DFT results

r²SCAN run on AlHf (Cmcm), V_HfV_Al (remark: not checked against measurements; a lower path may exist) finished: migration volume ΔVm along [010] = 4.0 Å³, effective attempt frequency ν* from the Vineyard formula, b direction = 2.5 THz, magnitude of the imaginary frequency at the saddle point along b = 1.6 THz
r²SCAN run on LuSi (Cmcm), Si vacancy (remark: not checked against measurements; a lower path may exist) finished: activation volume for migration along the a axis = 18.7 Å³, effective attempt frequency ν* from the Vineyard formula, a direction = 11 THz, modulus of the transition state's imaginary vibrational frequency for the jump along the a axis = 3.0 THz